Relaxed structures from a DFT study of Hf on Ga's site near the interface of amorphous HfO2 on amorphous InGa3Zn2O8

They can include metastable forms and reference structures, such as a clean host or a free molecule. Learned potentials proposed many of the starting structures, and made any amorphous part.

A periodic cell (Ga29Hf41In10O160Zn20, charge +1), relaxed in r2SCAN:
260
Lattice="11 0 0 0 11 0 0 0 25.96" pbc="T T T"
O 6.348 8.338 0.007
Ga 0.892 4.821 0.188
O 0.661 1.285 0.352
Ga 1.855 9.309 0.542
O 4.572 5.693 0.697
O 4.322 10.944 0.658
O 0.595 7.991 0.809
O 3.5 8.408 0.881
Zn 4.815 1.846 0.973
O 10.302 5.796 0.957
In 9.783 2.383 1.074
O 7.722 9.926 1.339
Zn 7.31 0.812 1.713
O 1.87 5.453 1.675
O 7.23 5.817 1.707
Zn 7.124 7.921 1.789
In 9.822 9.783 1.838
O 1.081 10.31 1.937
Ga 1.439 1.228 2.111
O 6.266 2.569 2.129
Zn 5.772 4.523 2.079
Ga 4.54 9.712 2.074
O 3.194 1.968 2.155
Ga 0.558 6.731 2.273
O 9.083 7.751 2.322
O 0.638 2.964 2.376
In 3.51 6.712 2.409
O 9.384 0.823 2.479
O 8.965 3.675 2.535
Ga 8.956 5.559 2.512
Zn 2.671 3.781 2.674
O 5.256 8.015 2.839
O 5.799 0.001 2.979
O 1.775 7.799 3.148
O 4.281 4.867 3.342
O 3.388 10.077 3.476
Zn 7.642 2.791 3.586
O 10.652 5.743 3.558
Zn 4.065 0.926 3.663
Ga 1.554 9.59 3.756
Ga 0.221 4.013 3.872
O 10.358 9.588 3.996
O 1.228 0.679 4.075
O 8.251 6.001 4.274
In 10.14 0.75 4.507
In 9.095 7.91 4.484
Ga 6.781 10.588 4.457
O 1.96 4.182 4.554
Ga 5.444 7.832 4.688
O 7.118 8.82 4.68
O 8.067 0.901 4.93
O 3.476 6.835 4.942
O 10.307 2.918 5.035
O 6.695 3.492 5.047
Ga 3.523 4.987 5.128
O 3.73 1.847 5.247
Ga 7.268 5.133 5.504
O 5.919 6.353 5.63
O 1.657 9.212 5.631
O 5.913 0.179 5.976
In 1.948 1.189 6.028
Zn 5.173 2.749 6.033
Ga 2.795 7.939 6.23
O 4.622 8.634 6.358
O 9.745 7.876 6.465
O 10.861 0.281 6.561
O 4.191 4.351 6.738
Zn 0.038 9.284 6.69
Ga 7.498 1.044 6.753
Ga 10.543 3.365 6.8
Ga 4.774 10.329 7.11
O 1.147 2.622 7.322
O 10.542 5.117 7.307
O 7.922 5.186 7.261
Zn 5.752 7.167 7.32
O 3.064 10.946 7.421
O 6.366 2.289 7.537
O 9.169 2.267 7.539
Ga 9.133 6.583 7.616
O 8.34 10.691 7.772
O 2.159 7.405 7.883
Ga 9.955 0.573 8.206
Zn 0.878 5.948 8.312
O 7.387 7.622 8.271
In 7.817 3.542 8.62
Ga 4.475 4.48 8.584
O 5.792 10.4 8.638
O 4.6 6.426 8.669
O 0.417 9.817 8.697
Ga 7.439 9.403 8.877
Ga 2.23 10.305 8.941
Zn 1.839 2.644 9.055
Zn 5.509 1.457 9.156
O 3.846 2.837 9.204
O 10.168 6.921 9.22
O 6.131 4.536 9.582
O 2.137 5.328 9.692
O 3.505 9.185 9.694
Hf 3.001 7.182 9.864
O 2.061 0.765 10.012
O 9.87 0.908 10.027
O 7.217 1.997 9.999
In 6.314 6.597 10.131
Ga 10.696 8.767 10.087
O 8.895 9.273 10.168
O 8.838 4.176 10.434
O 6.36 8.772 10.538
O 0.821 2.989 10.674
Ga 9.516 5.892 10.673
O 1.256 7.875 10.712
Ga 4.884 9.902 10.793
O 4.981 0.721 10.891
Ga 8.284 0.905 11.013
Zn 0.511 0.66 11.133
O 8.062 6.811 11.226
In 3.412 1.929 11.305
O 4.456 6.623 11.266
Zn 6.997 3.477 11.385
Ga 1.589 4.524 11.374
O 10.942 5.416 11.702
Ga 7.905 8.729 11.719
O 3.313 3.939 11.804
O 0.066 9.712 11.893
In 10.02 3.219 12.086
O 7.674 10.639 12.201
Ga 4.436 5.213 12.433
O 8.115 2.149 12.471
O 4.416 9.45 12.514
Ga 1.029 8.178 12.625
O 6.033 4.343 12.728
O 10.733 1.335 12.766
O 2.557 0.99 12.939
O 2.068 6.54 12.956
O 1.069 3.756 13.275
O 7.56 8.231 13.439
Zn 10.207 10.504 13.424
O 10.476 7.488 13.455
Zn 5.807 8.863 13.646
O 9.489 4.438 13.737
Zn 3.278 10.354 13.735
Hf 0.216 5.613 13.874
Hf 7.271 0.865 14.023
Hf 1.256 1.949 14.152
O 1.983 8.805 14.203
O 4.298 5.429 14.299
O 5.523 2.028 14.369
Zn 8.845 7.404 14.631
O 8.803 10.693 14.72
Hf 5.707 4.049 14.834
Hf 3.124 7.071 14.765
O 0.475 0.064 15.111
O 4.843 8.107 15.11
O 6.038 10.604 15.173
O 8.117 2.147 15.361
O 10.672 2.472 15.37
O 1.662 5.723 15.371
O 2.611 2.45 15.573
O 7.226 5.014 15.603
O 3.237 10.754 15.644
Hf 9.21 3.989 15.744
O 10.092 5.923 15.657
Hf 9.715 0.887 16.092
Hf 4.554 1.242 16.067
O 7.867 7.777 16.301
Hf 1.456 9.633 16.25
O 5.002 3.398 16.587
Hf 6.132 8.954 16.581
O 2.594 7.759 16.664
O 10.944 8.145 16.683
O 0.109 4.097 17.087
Hf 0.72 6.27 17.083
Hf 1.929 3.129 17.337
O 10.291 10.441 17.469
O 5.906 1.134 17.567
O 8.592 4.426 17.616
Hf 7.064 5.864 17.606
O 5.445 7.236 17.553
Hf 9.201 8.578 17.775
O 7.597 9.863 17.828
O 9.421 1.866 17.884
O 3.475 1.889 17.986
O 2.183 10.099 17.988
O 2.293 4.979 18.065
O 5.014 9.679 18.138
O 0.976 1.799 18.537
Hf 3.662 8.107 18.48
Hf 5.335 2.87 18.68
O 8.308 6.961 18.735
Hf 10.075 3.675 18.867
O 6.078 4.741 18.863
O 10.781 5.811 18.9
O 1.654 7.579 19.056
Hf 10.121 0.471 19.237
Hf 6.447 10.989 19.27
Hf 2.713 0.509 19.379
O 10.175 8.542 19.555
O 6.958 2.115 19.736
O 3.846 6.517 19.762
O 4.677 0.942 20.031
Hf 1.772 5.694 19.963
O 8.42 10.832 20.146
O 8.839 4.555 20.193
O 3.247 9.467 20.163
O 0.756 3.925 20.277
O 0.796 10.88 20.254
O 4.381 3.49 20.403
O 9.854 2.135 20.46
Hf 9.496 6.504 20.454
Hf 0.989 8.841 20.584
O 6.199 9.774 20.981
O 2.417 1.721 21.113
Hf 7.685 3.227 21.26
Hf 4.691 5.349 21.255
O 0.417 6.828 21.301
O 8.111 7.702 21.326
Hf 0.576 2.316 21.523
O 6.657 4.916 21.803
O 2.64 5.56 21.789
Hf 8.163 9.642 21.831
Hf 4.409 9.062 21.881
Hf 4.281 2.023 21.973
O 10.328 9.482 21.973
O 5.334 7.192 22.054
O 2.315 8.437 22.2
O 9.149 5.664 22.428
O 6.289 2.137 22.484
O 4.242 10.98 22.521
O 8.736 2.811 22.946
O 4.277 3.975 22.901
Hf 7.277 6.656 22.916
O 0.494 3.484 23.118
Hf 1.646 6.767 23.118
O 0.479 0.93 23.211
O 7.291 8.67 23.516
O 8.715 10.765 23.522
Hf 10.714 10.157 23.785
Hf 9.664 4.389 23.896
O 3.205 1.719 24.035
O 0.331 8.19 23.991
O 4.338 8.929 24.016
Hf 7.157 2.159 24.396
O 5.848 5.921 24.43
O 3.144 6.344 24.405
O 0.336 5.778 24.528
Hf 1.299 2.174 24.649
Hf 3.95 10.865 24.558
O 6.104 0.284 24.679
O 8.539 6.473 24.701
Hf 4.176 4.444 24.81
O 1.951 10.256 24.943
O 8.055 3.879 25.084
Hf 7.532 9.938 25.168
Hf 4.693 7.433 25.318
O 5.46 2.963 25.391
Hf 10.204 7.338 25.42
O 10.705 3.469 25.52
O 2.359 3.808 25.475
O 9.636 9.393 25.543
Zn 7.223 5.45 25.804
O 8.245 1.228 25.889

A periodic cell (Ga29Hf41In10O160Zn20, charge +1), relaxed in r2SCAN:
260
Lattice="11 0 0 0 11 0 0 0 25.96" pbc="T T T"
O 6.31 8.386 0.006
Ga 0.877 4.851 0.205
O 0.643 1.347 0.369
Ga 1.835 9.34 0.524
O 4.327 10.986 0.646
O 4.538 5.742 0.724
O 0.602 8 0.804
O 3.477 8.449 0.913
Zn 4.785 1.89 0.974
O 10.29 5.821 0.97
In 9.744 2.443 1.098
O 7.691 9.966 1.328
Zn 7.295 0.856 1.74
O 1.858 5.504 1.696
O 7.198 5.85 1.708
Zn 7.094 7.953 1.786
In 9.779 9.823 1.821
O 1.018 10.351 1.88
Ga 1.406 1.299 2.115
Zn 5.732 4.566 2.066
Ga 4.539 9.759 2.075
O 3.169 2.027 2.165
O 6.224 2.604 2.154
Ga 0.523 6.756 2.288
O 9.051 7.768 2.315
O 0.603 3.049 2.375
O 9.339 0.864 2.484
Ga 8.909 5.591 2.535
In 3.494 6.761 2.462
O 8.9 3.708 2.574
Zn 2.65 3.843 2.687
O 5.26 8.057 2.882
O 5.785 0.036 3.014
O 1.71 7.833 3.209
O 4.28 4.875 3.375
O 3.327 10.17 3.39
Zn 7.546 2.877 3.64
O 10.6 5.775 3.587
Zn 4.051 0.999 3.667
Ga 1.491 9.669 3.65
Ga 0.205 4.046 3.911
O 1.155 0.752 4.007
O 10.327 9.608 3.953
O 8.155 6.048 4.29
In 10.09 0.76 4.522
In 9.09 7.929 4.479
Ga 6.752 10.605 4.493
O 1.949 4.258 4.569
Ga 5.518 7.805 4.736
O 7.138 8.843 4.704
O 3.531 6.873 4.859
O 8.026 0.932 4.96
O 10.299 2.941 5.073
O 6.634 3.548 5.145
Ga 3.522 5.019 5.162
O 3.717 1.76 5.345
O 1.738 9.51 5.526
Ga 7.262 5.182 5.604
O 5.904 6.381 5.813
In 1.94 0.88 6.001
Ga 2.748 8.056 6.012
O 5.931 0.129 6.063
Zn 5.096 2.78 6.138
O 4.574 8.652 6.342
O 9.809 7.781 6.434
O 10.779 0.134 6.536
Zn 0.191 9.107 6.732
Ga 7.499 1.033 6.788
Ga 10.655 3.25 6.842
O 4.125 4.431 6.843
Ga 4.764 10.306 7.167
O 1.176 2.349 7.316
O 8.172 5.122 7.259
O 10.904 4.985 7.411
Ga 9.562 6.323 7.481
Zn 5.413 7.184 7.478
O 1.774 7.637 7.481
O 3.064 10.871 7.536
O 9.218 2.217 7.579
O 6.369 2.271 7.582
O 8.284 10.687 7.856
Ga 9.97 0.477 8.216
O 7.122 7.641 8.304
Zn 1.23 6.045 8.375
In 7.841 3.491 8.628
Ga 4.414 4.515 8.73
O 0.353 9.8 8.726
O 5.712 10.378 8.755
Ga 7.396 9.357 8.899
Zn 1.918 2.377 9.002
O 4.465 6.439 9.016
Ga 2.209 10.06 8.959
Zn 5.523 1.456 9.237
O 3.879 2.776 9.22
O 10.272 6.858 9.208
O 6.176 4.518 9.569
O 3.512 8.952 9.646
O 2.29 5.504 9.914
Ga 10.646 8.666 10.035
O 2.102 0.531 10.066
O 9.911 0.905 10.057
O 7.242 1.95 10.056
In 6.461 6.575 10.082
O 8.884 9.237 10.154
O 8.911 4.104 10.434
Ga 9.618 5.819 10.65
O 1.102 2.872 10.695
Hf 3.164 7.207 10.688
O 6.395 8.771 10.659
Ga 4.876 9.867 10.657
O 1.238 7.955 10.79
O 5.015 0.648 11.015
Ga 8.321 0.83 11.041
Zn 0.521 0.48 11.147
O 8.199 6.778 11.209
In 3.372 1.825 11.295
Zn 7.115 3.415 11.441
Ga 1.754 4.447 11.425
O 0.012 5.238 11.686
O 4.934 6.556 11.688
O 3.522 3.859 11.758
Ga 7.977 8.706 11.768
In 10.121 3.113 12.018
O 10.926 9.686 11.958
O 4.114 9.042 12.214
O 7.856 10.579 12.315
O 8.211 2.066 12.505
Ga 4.663 4.971 12.568
O 2.347 6.543 12.704
Ga 0.908 8.206 12.659
O 10.865 1.321 12.804
O 6.257 4.178 12.909
O 2.702 0.834 12.982
Zn 5.592 8.043 13.124
O 1.282 3.708 13.271
O 10.454 7.307 13.354
O 7.469 8.076 13.41
Zn 10.118 10.549 13.449
Zn 3.371 10.106 13.643
O 9.656 4.213 13.793
Hf 0.209 5.486 13.841
Hf 7.337 0.857 14.129
Hf 1.432 1.876 14.128
O 1.926 8.655 14.183
O 4.359 5.299 14.394
Zn 8.706 7.154 14.596
O 5.637 2.073 14.684
Hf 3.151 6.971 14.719
O 8.827 10.699 14.848
O 4.853 8.038 14.914
Hf 5.857 4.074 15.021
O 0.525 10.98 15.08
O 6.037 10.642 15.226
O 1.647 5.68 15.303
O 8.336 2.168 15.362
O 2.863 2.376 15.512
O 7.442 5.125 15.519
O 3.272 10.554 15.532
O 0.111 2.426 15.627
O 10.096 5.917 15.605
Hf 9.246 4.014 15.856
Hf 9.876 0.895 16.137
Hf 4.536 1.014 16.102
O 7.891 7.834 16.225
Hf 1.462 9.539 16.207
Hf 6.151 8.907 16.431
O 2.624 7.702 16.608
O 10.944 8.12 16.69
O 5.463 3.999 16.972
O 10.994 4.176 17.138
Hf 0.714 6.254 17.078
Hf 1.799 3.05 17.163
O 5.435 7.226 17.492
O 10.238 10.415 17.488
O 5.916 1.241 17.576
O 8.454 4.329 17.693
Hf 9.134 8.536 17.748
Hf 6.881 5.713 17.759
O 7.527 9.802 17.826
O 9.473 1.872 17.896
O 3.495 1.965 17.898
O 4.967 9.741 17.94
O 2.198 10.113 17.912
O 2.222 4.883 18
Hf 3.658 8.136 18.428
O 1.02 1.765 18.475
O 8.238 6.909 18.704
Hf 5.299 2.907 18.765
Hf 10.041 3.691 18.939
O 10.754 5.829 18.908
O 1.642 7.564 18.988
Hf 6.415 10.996 19.21
Hf 10.089 0.443 19.258
Hf 2.692 0.542 19.323
O 6.064 4.857 19.357
O 10.135 8.51 19.542
O 3.831 6.527 19.678
O 6.928 2.145 19.764
Hf 1.783 5.671 19.922
O 4.643 0.964 19.975
O 3.256 9.466 20.102
O 8.371 10.839 20.11
O 0.794 10.84 20.187
O 0.741 3.922 20.285
O 8.838 4.571 20.262
O 4.237 3.478 20.419
O 9.875 2.113 20.462
Hf 9.471 6.545 20.454
Hf 0.975 8.818 20.537
O 6.155 9.789 20.926
O 2.374 1.673 21.105
Hf 4.754 5.367 21.157
Hf 7.616 3.274 21.296
O 0.418 6.828 21.27
O 8.067 7.728 21.32
Hf 0.565 2.328 21.546
O 2.663 5.609 21.737
Hf 8.113 9.665 21.815
Hf 4.383 9.074 21.861
O 10.29 9.511 21.933
Hf 4.226 2.046 21.992
O 6.648 4.928 21.954
O 5.315 7.211 22.012
O 2.294 8.459 22.159
O 6.243 2.156 22.492
O 9.152 5.742 22.458
O 4.228 10.994 22.507
O 8.714 2.844 22.94
O 4.257 3.998 22.89
Hf 7.255 6.698 22.944
O 0.484 3.516 23.126
Hf 1.64 6.777 23.084
O 0.448 0.957 23.223
O 7.23 8.722 23.499
O 8.692 10.781 23.505
Hf 10.683 10.171 23.753
Hf 9.653 4.421 23.892
O 3.179 1.742 24.013
O 0.32 8.212 23.964
O 4.303 8.945 24.01
Hf 7.125 2.204 24.407
O 3.121 6.374 24.397
O 0.327 5.803 24.525
O 5.814 5.971 24.453
Hf 3.939 10.884 24.547
O 6.088 0.319 24.663
Hf 1.278 2.207 24.663
O 8.508 6.546 24.728
Hf 4.156 4.489 24.782
O 1.939 10.295 24.936
O 8.037 3.929 25.075
Hf 7.508 9.974 25.161
Hf 4.654 7.466 25.345
O 5.437 3.007 25.396
Hf 10.207 7.365 25.416
O 10.677 3.505 25.525
O 2.342 3.84 25.476
O 9.623 9.42 25.529
Zn 7.206 5.491 25.808
O 8.214 1.278 25.893

A periodic cell (Ga29Hf41In10O160Zn20, net moment 1 μB), relaxed in r2SCAN:
260
Lattice="11 0 0 0 11 0 0 0 25.96" pbc="T T T"
O 6.365 8.328 -0.001
Ga 0.896 4.815 0.196
O 0.668 1.279 0.342
Ga 1.866 9.297 0.539
O 4.325 10.94 0.649
O 4.577 5.69 0.686
O 0.637 7.949 0.779
O 3.514 8.405 0.877
Zn 4.823 1.841 0.981
O 10.304 5.783 0.956
In 9.784 2.382 1.074
O 7.722 9.925 1.335
Zn 7.318 0.811 1.719
O 1.878 5.444 1.678
O 7.233 5.816 1.709
Zn 7.133 7.92 1.795
In 9.824 9.787 1.843
O 1.077 10.296 1.92
Ga 1.44 1.221 2.109
O 3.196 1.962 2.145
O 6.279 2.559 2.125
Zn 5.797 4.51 2.116
Ga 4.547 9.708 2.073
Ga 0.563 6.724 2.272
O 9.103 7.75 2.303
O 0.636 2.961 2.365
In 3.515 6.707 2.42
O 9.386 0.822 2.474
O 8.958 3.668 2.532
Ga 8.959 5.548 2.515
Zn 2.681 3.772 2.676
O 5.265 8.01 2.832
O 5.797 10.994 2.973
O 1.775 7.798 3.14
O 4.288 4.86 3.34
O 3.383 10.073 3.462
Zn 7.663 2.752 3.607
O 10.657 5.735 3.556
Zn 4.065 0.918 3.663
Ga 1.552 9.586 3.755
Ga 0.23 4.004 3.872
O 10.372 9.584 3.989
O 1.235 0.675 4.058
O 8.25 6.007 4.264
In 10.147 0.745 4.512
O 1.968 4.171 4.547
In 9.108 7.908 4.483
Ga 6.786 10.589 4.453
Ga 5.459 7.835 4.686
O 7.132 8.819 4.664
O 8.065 0.919 4.913
O 3.468 6.823 4.936
O 10.309 2.914 5.033
O 6.683 3.501 5.026
Ga 3.53 4.978 5.134
O 3.737 1.847 5.24
Ga 7.272 5.132 5.499
O 5.916 6.346 5.623
O 1.665 9.208 5.63
O 5.926 0.17 5.981
In 1.957 1.182 6.027
Zn 5.18 2.747 6.033
Ga 2.8 7.931 6.23
O 4.627 8.628 6.353
O 9.749 7.877 6.469
O 10.871 0.278 6.557
O 4.187 4.339 6.749
Zn 0.049 9.279 6.697
Ga 7.509 1.049 6.75
Ga 10.554 3.357 6.801
Ga 4.784 10.322 7.113
O 1.163 2.625 7.325
O 10.551 5.117 7.289
O 7.923 5.186 7.256
Zn 5.75 7.158 7.317
O 3.077 10.945 7.427
O 6.371 2.288 7.537
O 9.177 2.263 7.54
Ga 9.147 6.573 7.613
O 8.347 10.691 7.769
O 2.168 7.397 7.888
Ga 9.966 0.57 8.205
Zn 0.895 5.926 8.302
O 7.379 7.616 8.28
In 7.823 3.543 8.617
Ga 4.478 4.463 8.595
O 4.605 6.412 8.674
O 0.434 9.808 8.696
O 5.792 10.393 8.653
Ga 7.45 9.401 8.872
Ga 2.244 10.293 8.943
Zn 1.854 2.6 9.059
Zn 5.514 1.439 9.159
O 3.863 2.811 9.227
O 10.187 6.902 9.222
O 6.136 4.523 9.604
O 2.146 5.308 9.697
O 3.518 9.172 9.704
Hf 3.001 7.171 9.866
O 2.099 0.742 10.039
O 9.886 0.899 10.03
O 7.221 1.991 9.995
In 6.318 6.595 10.12
Ga 10.714 8.748 10.077
O 8.907 9.238 10.149
O 8.847 4.154 10.452
O 6.378 8.779 10.57
O 0.815 2.953 10.676
Ga 9.532 5.872 10.669
O 1.272 7.868 10.732
Ga 4.886 9.892 10.8
O 5.038 0.707 10.94
Ga 8.294 0.919 11
Zn 0.531 0.67 11.142
O 8.07 6.78 11.231
In 3.451 1.914 11.325
O 4.457 6.623 11.274
Zn 6.992 3.491 11.379
Ga 1.585 4.486 11.359
O 10.961 5.408 11.702
Ga 7.936 8.678 11.705
O 3.308 3.929 11.826
O 0.052 9.704 11.876
In 10.016 3.209 12.109
O 7.893 10.613 12.247
Ga 4.434 5.211 12.435
O 8.081 2.144 12.483
O 4.418 9.445 12.53
Ga 1.015 8.201 12.644
O 6.026 4.335 12.745
O 10.713 1.307 12.784
O 2.561 0.986 12.952
O 2.062 6.568 12.99
Zn 9.907 10.506 13.198
O 1.051 3.74 13.278
O 7.569 8.225 13.441
O 10.467 7.479 13.453
Zn 5.81 8.824 13.633
O 9.472 4.462 13.732
Zn 3.284 10.352 13.751
Hf 0.231 5.608 13.869
Hf 7.271 0.898 14.065
Hf 1.246 1.921 14.167
O 1.97 8.826 14.23
O 4.295 5.44 14.305
O 5.517 2.036 14.386
Zn 8.854 7.398 14.637
Hf 5.695 4.061 14.844
Hf 3.119 7.078 14.775
O 8.811 10.704 14.762
O 4.846 8.112 15.116
O 0.532 0.147 15.226
O 6.044 10.618 15.194
O 10.645 2.509 15.345
O 8.108 2.159 15.381
O 1.669 5.713 15.379
O 2.61 2.452 15.579
O 7.216 5.027 15.61
Hf 9.208 4.004 15.738
O 10.105 5.923 15.663
O 3.262 10.743 15.664
Hf 9.75 0.891 16.096
Hf 4.554 1.24 16.081
O 7.87 7.783 16.304
Hf 1.453 9.648 16.259
O 5 3.407 16.603
Hf 6.134 8.961 16.583
O 2.597 7.747 16.678
O 10.95 8.148 16.691
O 0.12 4.092 17.096
Hf 0.731 6.273 17.086
Hf 1.94 3.131 17.344
O 10.284 10.437 17.49
O 5.913 1.138 17.578
O 8.595 4.43 17.615
Hf 7.063 5.866 17.614
O 5.449 7.241 17.56
Hf 9.203 8.578 17.78
O 7.594 9.856 17.846
O 9.434 1.868 17.892
O 3.482 1.885 17.993
O 2.195 10.087 18.003
O 2.305 4.98 18.072
O 5.016 9.683 18.145
O 0.988 1.794 18.543
Hf 3.663 8.111 18.485
Hf 5.34 2.871 18.689
O 8.31 6.96 18.738
Hf 10.079 3.676 18.866
O 6.082 4.744 18.875
O 10.787 5.812 18.901
O 1.658 7.58 19.066
Hf 10.125 0.474 19.247
Hf 6.451 10.989 19.279
Hf 2.717 0.507 19.385
O 10.177 8.535 19.563
O 6.965 2.116 19.741
O 3.85 6.52 19.771
O 4.682 0.943 20.037
Hf 1.778 5.694 19.966
O 8.84 4.556 20.19
O 3.252 9.467 20.174
O 8.425 10.834 20.155
O 0.761 3.925 20.276
O 0.801 10.878 20.26
O 4.381 3.49 20.408
O 9.855 2.139 20.469
Hf 9.502 6.502 20.455
Hf 0.992 8.84 20.592
O 6.207 9.772 20.989
O 2.422 1.722 21.117
Hf 7.695 3.227 21.265
Hf 4.696 5.348 21.261
O 0.422 6.824 21.304
O 8.116 7.698 21.326
Hf 0.58 2.319 21.526
O 6.663 4.912 21.806
O 2.643 5.555 21.792
Hf 8.174 9.637 21.837
Hf 4.414 9.058 21.887
Hf 4.285 2.023 21.981
O 10.338 9.481 21.975
O 5.344 7.189 22.056
O 2.318 8.432 22.206
O 9.154 5.657 22.422
O 6.294 2.134 22.481
O 4.245 10.977 22.52
O 4.284 3.975 22.905
Hf 7.286 6.651 22.919
O 8.738 2.813 22.954
O 0.496 3.488 23.116
Hf 1.648 6.76 23.124
O 0.482 0.929 23.209
O 7.312 8.662 23.52
O 8.727 10.76 23.523
Hf 10.727 10.152 23.792
Hf 9.662 4.395 23.91
O 3.207 1.714 24.031
O 0.322 8.178 23.983
O 4.347 8.926 24.016
Hf 7.159 2.153 24.399
O 5.859 5.916 24.426
O 3.154 6.346 24.398
O 0.34 5.772 24.53
Hf 1.301 2.176 24.648
Hf 3.951 10.86 24.559
O 6.107 0.275 24.667
O 8.552 6.441 24.697
Hf 4.184 4.444 24.82
O 1.951 10.241 24.932
O 8.06 3.866 25.1
Hf 7.541 9.941 25.173
Hf 4.704 7.428 25.325
O 5.463 2.954 25.384
Hf 10.206 7.335 25.428
O 10.71 3.463 25.517
O 2.362 3.808 25.469
O 9.648 9.387 25.544
Zn 7.221 5.438 25.811
O 8.25 1.211 25.877
